Simulation summary

crystal & system & method & remark & calculated mean energy of the minority-spin Ge p level in the gap above the valence band edge [eV] & calculated E − E$_V$ at the bottom of the minority-spin Ge p gap level [eV] & calculated upper edge of the minority-spin Ge p in-gap level relative to the VBM [eV] & occupation of the minority-spin Ge p level in the band gap [%] & Ge-projected weight of the minority-spin Ge p level within the bandgap [%] \\
\hline
AlP (F-43m) with Ge on 3.12% of the P sites (7.6×10²⁰ cm⁻³) & periodic array of neutral dopants, at the undoped r2SCAN lattice, site symmetry -43m, no spin-orbit coupling & LAK on r²SCAN geometries & not checked against measurements; another form is close in energy, and other methods may prefer it; its carriers are neither clearly free nor bound; the valence band edge is ill-defined & 0.30 & 0.09 & 0.46 & 69 & 32 \\